Computed values

r2SCAN+rVV10 predicts that HfI4 adsorbed on β-Si3N4(0001) with 6.0 OH/nm² and 6.0 NH/nm² (slab cell with a surface area of 1.50 nm²) (remark: includes a surface proton's move; the slab has a lower form) has a change in surface dipole moment per simulation cell upon adsorption (positive when its positive end faces outward) of -0.08 e Å, an adsorption-energy ZPE correction of 0.04 eV and an entropy of adsorption in the harmonic approximation at 250 °C and 1 bar of -203 J/(mol K).
r2SCAN-D4//ωB97X-D3(BJ) predicts that the gas-phase dissociative electron attachment e⁻ + HfCp(OMe) → Hf(OMe) + Cp⁻ (remark: not checked against measurements) has a thermochemical threshold Eth(0 K) of 2.60 eV.
DFT-r2SCAN gives an O atom (bonded to 3 In and 1 Zn; 3.13 Å from the defect) at an O vacancy holding one H (charge +1; as H on metal; the missing O was bonded to 2 In and 2 Zn; nearest metals Zn at 2.0 Å, In at 2.2 Å, In at 2.2 Å, Zn at 2.5 Å and Zn at 3.5 Å) in amorphous In-Ga-Zn oxide (In:Ga:Zn = 2:1:1) (remark: not checked against measurements; a learned potential made the glass; without the cell's charged background, about 0.2 eV higher per unit of positive charge; with the core hole its sign may differ) an initial-state chemical shift of the O 1s binding energy from its mean in the defect-free film of 0.42 eV and an initial-state O 1s core-level shift (CLS) from the same atom's binding energy in the pristine structure of 0.31 eV.
r2SCAN on rescaled PBEsol geometries gives a freestanding (100) thin film (t = 0.52 nm) of Co (Fm-3m) (at 300 K, for charge transport in the [011] direction in a slab of 3 atomic planes) (remark: not checked against measurements) a ballistic Landauer conductance per width of 7.97 G₀/nm, a specific ballistic conductance Gb/A of 1.17 ×10¹⁵ S/m², a bulk-normalized ballistic conductance per area of 0.902, an electrical conductivity normalized to the bulk value for the same constant relaxation time of 1.01 and a ratio of majority-spin to total ballistic conductance of 56 %.
r2SCAN-D4//ωB97X-D3(BJ) gives the reactant complex of the gas-phase abstraction Ni(tmeda)Cl2 + OH → Ni(CH3N(CH3)CH2CHN(CH3)CH3)Cl2 + H2O (doublet; tmeda: tetramethylethylenediamine) (remark: not checked against measurements; spin-contaminated) an enthalpy change from the free reactants at 298 K of -159.8 kJ/mol.
HSE06 (relaxed in HSE06) gives amorphous indium gallium zinc oxide (In:Ga:Zn = 1:4:1 in atomic ratio) with interstitial hydrogen (averaged across sites) (remark: a learned potential made the glass; not checked against measurements; the RPA puts such levels lower in energy) a (+1/-1) transition level below the conduction band minimum (only hydride configurations counted for charge -1) of -0.54 eV.
r2SCAN+rVV10+SOC gives interstitial C inside the layer in free-standing monolayer 2H-MoSe2 (remark: the same atoms are lower as another defect; such values missed their lab check) a (0/+) donor level above the valence band of -0.13 eV, a (0/+) donor level below the conduction band of 1.59 eV and a (+1/0) charge transition level relative to the vacuum level of -5.61 eV.
optB88-vdW//rev-vdW-DF2 gives CHNC adsorbed on Ru(10-11) (remark: the same calculation in rev-vdW-DF2 missed its lab check) a formation energy relative to CH4(g), NH3(g) and H2(g) of 2.70 eV.
r2SCAN+rVV10 gives the reaction Si2Cl6(g) → Si2Cl5* + Cl* (dissociative adsorption; the two halves go to the two atoms of one dimer) at whichever two nearby dimer atoms give the lowest path (bare Si and bare Si) on clean Si(001)-2x1 (lateral cell area of 2.36 nm²) a d(Si-Si) of the new bond, product of 2.35 Å and a Cl-Si internuclear distance across the new bond in the optimized product structure of 2.07 Å.
rev-vdW-DF2 predicts that CH2CHCH2/PtSi(011), Si-terminated (axes b < a < c) (lateral cell area: 1.58 nm²) (remark: not checked against measurements) has an average formation energy per adsorbate with respect to CH4 and H2 gases, 0.6 adsorbates/nm² of 1.71 eV, an average formation energy per adsorbate with respect to CH4 and H2 gases, 1.9 adsorbates/nm² of 1.74 eV, an average formation energy per adsorbate with respect to CH4 and H2 gases, 2.5 adsorbates/nm² of 1.76 eV, an average formation energy per adsorbate with respect to CH4 and H2 gases, 3.2 adsorbates/nm² of 1.90 eV, an average formation energy per adsorbate with respect to CH4 and H2 gases, 3.8 adsorbates/nm² of 1.98 eV and an average formation energy per adsorbate with respect to CH4 and H2 gases, 5.1 adsorbates/nm² of 2.11 eV.
PBE0-D3(BJ)/SMD//B3LYP-D4 gives the aqueous cleavage of the Hf-O bond of Hf(OH)3-OZr(OH)3 (a cluster model of doped or mixed HfO2) by H3PO4 (microsolvated by 3 extra waters, 1 mol/L etchant, metal binds the entering ligand first) (remark: this method missed its lab check; includes the metal's uptake of water; the metal may hold too few waters; forms with a further bridge, which can be much lower, were left out) a free energy of intermediate 3 with respect to the isolated reactants at 25 °C (bond not yet cleaved, metal bearing a new group other than water) of -118.2 kJ/mol, a Gibbs energy of the fourth intermediate relative to the separated reactants (with the bond whole and a new group other than water on the metal, 25 °C) of -78.8 kJ/mol and a Gibbs free energy of the product complex relative to the separated reactants at 25 °C of -53.0 kJ/mol.
DFT-HSE06 gives a C-on-O substitution in sapphire (Al2O3) a nearest-neighbour C–O distance, charge state +4 of 1.31 Å, an off-centre displacement of the C atom at charge +4 of 1.39 Å, a nearest-neighbour C–Al distance, charge state 0 of 1.94 Å, an off-centre displacement of the C atom at charge 0 of 0.10 Å, a nearest-neighbour C–Al distance, charge state -2 of 1.82 Å and an off-centre displacement of the C atom at charge -2 of 0.01 Å.
unimolecular rate theory on ωB97M(2)//PBE0-D3(BJ) gives gaseous SiH2(CH3)2 (at 10 Pa with 100 Pa N2 as the bath gas) (remark: the same calculation in ωB97M-V missed its lab check on main-group rates; faster routes may be missing) a lg(k/s⁻¹) at 100 °C, total for one-step unimolecular decomposition of -26.3, a lg(k/s⁻¹) at 200 °C, total for one-step unimolecular decomposition of -17.8, a lg(k/s⁻¹) at 300 °C, total for one-step unimolecular decomposition of -12.3, a lg(k/s⁻¹) at 400 °C, total for one-step unimolecular decomposition of -8.5 and an onset temperature of one-step unimolecular decomposition, criterion k_tot = 0.01 s⁻¹ of 665 °C.
DD-RSH-CAM predicts that a P interstitial defect in HfSiO4 (I41/amd) (remark: a lower state may be missing; a further charge may be stable; this method missed its lab check) has a highest thermodynamically stable charge state of 5 e.
DFT-PBEsol predicts that layered hexagonal (held flat) AlN with Sc on 25% of the cation sites, with the dopants confined to every second basal plane (stress-free, Al36Sc12N48 cell) has a lattice constant a of 3.406 Å and a unit-cell dimension along the c axis of 4.244 Å.
r2SCAN+rVV10//rev-vdW-DF2 gives star-C4 adsorbed on Al/Ir-terminated IrAl(110) (star-C4: three bare carbon atoms around a fourth) (remark: the same calculation in rev-vdW-DF2 missed its lab check) a ΔEf [CH4(g)/H2(g) reference] of 9.96 eV.